Calculated properties

amorphous Si4O5N2, reaction Si-N + H2 → Si-H + H-N of one molecule with one Si-N bond, at one 1.74 Å bond picked as typical, with the attacked Si bonded to 2 O and 2 N, and the leaving N to 3 Si at angles of 115° and 126° to the bond; r2SCAN+rVV10 (remark: a learned potential made the glass); calculated Γ-point band gap of the cell before the molecule is introduced: 3.99 eV; calculated zone-centre energy gap of the cell before the neighbouring molecule reacts: 4.02 eV; calculated zone-centre energy gap of the cell at the product geometry: 4.12 eV